Sc3ZnO [Pm-3m] was studied in r2SCAN, where its magnetic moment equals 0.00 μB per atom.
Within r²SCAN+rVV10 with HSE06 band edges, tetragonal Y2BiO2 (001) deposited on tetragonal SnO2 (100) (remark: this method failed a lab check: a barrier's change between two metals on one substrate) is found to have an electron barrier of -0.899 eV and a hole barrier of 3.75 eV.
Within r²SCAN+rVV10, a film of cubic LaRu2 (110) on monoclinic SrBi2O4 (100) (remark: this method failed a lab check: work of separation) is found to have a work of separation of 1.49 J/m².
Within r²SCAN+rVV10 with HSE06 band edges, the orthorhombic AlGaN2 (100) [wurtzite (11-20)]/hexagonal AlN (11-20) heterojunction, fit 2 is found to have a valence offset (film less substrate) of 0.398 eV and a conduction offset (film less substrate) of -0.857 eV.
Within r²SCAN+rVV10 with HSE06 band edges, the cubic RbF (100)/cubic CdTe (110) heterojunction is found to have a valence offset (film less substrate) of -3.69 eV and a conduction offset (film less substrate) of 2.76 eV.
Within r²SCAN+rVV10, a film of cubic CuI (110) on rhombohedral CuGaO2 (01-12), fit 2 is found to have a work of separation of 0.537 J/m², a shortest distance across of 2.10 Å and an interface dipole of 0.236 eV.
Within r²SCAN+rVV10, Y2SiO5 (001) covered by Co (0001) (remark: this method failed a lab check: a work of adhesion's change between two substrates) is found to have a work of separation of 1.05 J/m², a work of adhesion (at most twice the metal's surface energy) of 1.05 J/m² and a contact angle of 126 degrees.
Within r2SCAN, GaAl5O9 [P-3] is found to have a density of 4.44 g/cm³, an energy above competing phases of 9 meV/atom and a cohesive energy of 6.19 eV/atom.
Within r²SCAN+rVV10, a film of cubic ScRh3 (100) on cubic Ag3PO4 (100) is found to have a shortest distance across of 2.05 Å and an interface dipole of -0.540 eV.
Within HSE06, MgAl2Te2O10 [P4_2/mnm] is found to have a computed band gap of 3.34 eV.
the tetragonal SrHCl (101)/rhombohedral InGaZnO4 (11-20) heterojunction was studied in r²SCAN+rVV10 with HSE06 band edges, where its valence offset (film less substrate) equals -0.0305 eV and its conduction offset (film less substrate) equals 2.02 eV.
Within r²SCAN+rVV10, Fm-3m ScS(100) on I4/mcm CuAl2(211) is found to have a work of separation of 1.32 J/m², a shortest distance across of 2.33 Å and a contact potential of -1.53 eV.
Within r²SCAN+rVV10, a film of cubic MgAl2O4 (110) on orthorhombic YScO3 (001) is found to have a work of separation of 2.62 J/m², a shortest distance across of 1.75 Å and an interface dipole of 0.569 eV.
Within r²SCAN+rVV10 with HSE06 band edges, the single-layer HfS2/TaS2 interface (remark: this method failed a lab check: a barrier's change between two contacts, against spectra) is found to have an electron barrier of 1.18 eV and a hole barrier of 0.875 eV.
Within r2SCAN, Ti3SiC2/In2AsP (110) is found to have an interface energy of -0.653 J/m².
Within r²SCAN+rVV10, a film of tetragonal LaOBr (001) on cubic PbS (100) is found to have a work of separation of 0.320 J/m², a shortest distance across of 3.27 Å and an interface dipole of -0.170 eV.
Within r²SCAN with hybrid band edges, amorphous Ga0.6Zr0.4O1.7/4H-SiC (remark: a learned potential made the glass) is found to have a hole barrier of 2.22 eV.
the tetragonal ZnF2 (101)/monoclinic Te2O5 (001) heterojunction was studied in r²SCAN+rVV10 with HSE06 band edges, where its valence offset (film less substrate) equals -1.27 eV and its conduction offset (film less substrate) equals 1.54 eV.
a film of rhombohedral ScBO3 (10-14) on rhombohedral InBO3 (10-14) was studied in r²SCAN+rVV10, where its work of separation equals 2.27 J/m², its shortest distance across equals 2.11 Å and its interface dipole equals -0.420 eV.
Within r²SCAN+rVV10 with HSE06 band edges, the single-layer GaTe/Sb (01-12) interface (remark: this method failed a lab check: a barrier's change between two contacts, against spectra) is found to have an electron barrier of 0.726 eV and a hole barrier of 1.40 eV.
Hf4Mo2GaC5 [P63/mmc] was studied in r2SCAN, where its formation energy equals -0.77 eV per atom.
a film of cubic Li2S (110) on orthorhombic CsPbBr3 (010) was studied in r²SCAN+rVV10, where its work of separation equals 0.603 J/m², its shortest distance across equals 2.48 Å and its interface dipole equals -0.513 eV.
the hexagonal BN (0001)/rhombohedral InGaZnO4 (11-20) heterojunction was studied in r²SCAN+rVV10 with HSE06 band edges, where its valence offset (film less substrate) equals -0.0288 eV and its conduction offset (film less substrate) equals 2.50 eV.
the single-layer MoSe2/Cu (111) interface was studied in r²SCAN+rVV10, where its unrelaxed work of separation equals 0.913 J/m², its spacing equals 2.49 Å, its work function of the contact equals 4.96 eV and its change of vacuum level on adding the sheet equals -0.573 eV.
Within r²SCAN+rVV10 with HSE06 band edges, Fd-3m Mg2GeO4(111) on C2/m NiPS3(001) is found to have a valence offset (film less substrate) of -4.23 eV and a conduction offset (film less substrate) of -1.98 eV.
Within r²SCAN+rVV10 with HSE06 band edges, tetragonal zirconia-type ZrO2 (001) covered by Cr (110) is found to have an electron barrier of 1.17 eV.
bilayer LiTa2S4 was studied in r²SCAN+rVV10, where its normal stiffness equals 68.5 GPa/nm, its shear stiffness equals 20.2 GPa/nm and its gap between the layers' outermost nuclei equals 2.95 Å.
rock-salt ZrC [Fm-3m] was studied in r2SCAN, where its magnetic moment equals 0.00 μB per atom.
Within r²SCAN+rVV10 with HSE06 band edges, Pbam Y4C5(100) on Fm-3m SrO(100) (remark: this method failed a lab check: a barrier's change between two metals on one substrate) is found to have an electron barrier of 0.637 eV and a hole barrier of 4.14 eV.
Within r2SCAN, LaSi2/GaP (001) is found to have an interface energy of 0.153 J/m².
a film of cubic FeCo (110) on orthorhombic Si2CN4 (100) was studied in r²SCAN+rVV10, where its shortest distance across equals 1.97 Å and its interface dipole equals -0.00198 eV.
P-3m1 TiSe2(0001) on Fm-3m SrTe(100) was studied in r²SCAN+rVV10 with HSE06 band edges (remark: this method failed a lab check: a barrier's change between two metals on one substrate), where its electron barrier equals 2.16 eV and its hole barrier equals 0.0332 eV.